We ran DFT-PBEsol on CsCl-type SmCd in Pm-3m and found that its DOS near EF (about ±0.2 eV) is 4.360 states/eV per atom, its mean carrier speed at the Fermi energy is 0.839 10⁵ m/s, its spin polarization near EF is 87.25 % and its highest spin moment of any atom is 5.506 μB.

When the (001) surface plane of Mo (molybdenum) in Im-3m (7.9 Å film) is calculated with DFT (LDA), the DOS near EF (about ±0.2 eV) is 1.408 states/eV per atom.

When the (010) surface plane of magnesium antimonide (MgSb2) in P2_1/m (8.1 Å film) is calculated with DFT-PBE, the DOS near EF (about ±0.2 eV) is 0.301 states/eV per atom.

We ran DFT-PBEsol on the (111) surface plane of fcc palladium (4.5 Å film) and found that its DOS near EF (about ±0.2 eV) is 2.377 states/eV per atom.

We ran DFT-PBE on the (0001) surface plane of omega-titanium (10.3 Å film) and found that its DOS near EF (about ±0.2 eV) is 1.317 states/eV per atom.

When the (110) surface plane of MnAl (manganese aluminum) in P4/mmm (11.6 Å film) is calculated with DFT (LDA), the DOS near EF (about ±0.2 eV) is 0.754 states/eV per atom, the spin polarization near EF is -20.60 % and the highest spin moment of any atom is 3.250 μB.

We ran DFT-PBE on the (100) surface of TiNbB2 in Pmn21 (9.3 Å film) and found that its DOS near EF (about ±0.2 eV) is 0.539 states/eV per atom.

We ran DFT (LDA) on an atomically thin sheet of Sc2SeTe2 in R-3m (3 layers) and found that its DOS near EF (about ±0.2 eV) is 0.132 states/eV per atom.